Compound  Space group  Theory  Other spins edge below the valence band top [eV]  Other spins edge above the conduction band bottom [eV]
triclinic CoFeF6  P-1  r²SCAN+U  0.41  1.48
monoclinic LiV2(PO4)3  P21/c  r²SCAN+U  0.96  0.85
orthorhombic Ti2VO4  Fdd2  r²SCAN+U  0.10  0.55
triclinic Mo2O2(PO4)(P2O7)  P-1  r²SCAN+U  1.41  0.02
orthorhombic GdSi3N5  P212121  r²SCAN  0.06  0.75
tetragonal Mg30CoAlO32  P4/mmm  r²SCAN+U  0.78  0.02
triclinic C12H16N6NiO2S2  P-1  r²SCAN+rVV10  0.00  0.03
monoclinic (NH4)2CdNi(SCN)6  P21/c  r²SCAN+rVV10  0.13  0.37
Na3Sc2PuSe6  C2/m  r²SCAN  0.89  0.37
K2Mn(SO4)2·4H2O  P-1  r²SCAN+U  1.07  0.19
EuCl2·2H2O  C2/c  r²SCAN+rVV10  4.45  0.25
triclinic ZnCrSiO5  P-1  r²SCAN+U  0.58  1.92
Cs2U3(HPO3)4(PO4)2  C2/m  r²SCAN+U  1.78  0.75
triclinic C16H16CuN2O10  P-1  r²SCAN+rVV10  0.35  0.00
monoclinic Ca4Ni3CoSi8O24  P2  r²SCAN+U  0.38  0.32
monoclinic Sr3MgCoO6  C2/c  r²SCAN+U  0.13  0.27
hexagonal Co3SnO8  P63mc  r²SCAN+U  0.01  0.12
cubic Fr2LiCeCl6  Fm-3m  r²SCAN+U  2.08  0.86
orthorhombic Rb2KTiBr6  Pmmn  r²SCAN+U+rVV10  1.06  0.67
triclinic Cs2Hg2F7  P-1  r²SCAN  0.11  2.94
monoclinic Zn3V2Si4O14  C2/c  r²SCAN+U  2.21  0.25
trigonal TlSnVCl6  P312  r²SCAN+U+rVV10  0.48  1.49
orthorhombic Gd7YO12  I212121  r²SCAN  0.11  0.19
cubic TiCrFeGa  F-43m  r²SCAN  0.83  0.41
monoclinic Eu2SiO4  -  r²SCAN  4.56  0.55
Rb2Sr2NpO6  C2/m  r²SCAN+U  0.17  0.12
double perovskite Bi2NiMnO6  P21/c  r²SCAN+U  0.13  1.16
Dy3FeO6  Cmc21  r²SCAN+U  0.20  1.42
rhombohedral KIn2PuI6  R3  r²SCAN+U  0.07  1.75
rhombohedral Mn3WO6  R3  r²SCAN+U  0.10  0.14
RbCeSeS  R3m  r²SCAN+rVV10  1.73  0.16
triclinic Tl2CrUCl8  P-1  r²SCAN+U+rVV10  1.27  0.95